{"compound": "RuO4 adsorbed on α-cristobalite SiO2(101) with 2.4 OSiMe3 and 2.4 OH per nm²", "system": "coverage 0.61 per nm², intact", "method": "RPA+rSE@PBEsol//r²SCAN+rVV10", "remark": "not checked against measurements; one of several forms of this termination; at best metastable, as a reacted form is lower in r2SCAN+rVV10", "E_ad (negative values indicate attraction to the surface) [eV]": -0.57}
{"compound": "HF adsorbed on Si(110), with one H on each top Si atom", "system": "coverage 0.80 per nm², intact", "method": "RPBE-D3//r²SCAN+rVV10", "remark": "not checked against measurements", "E_ad (negative values indicate attraction to the surface) [eV]": -0.12}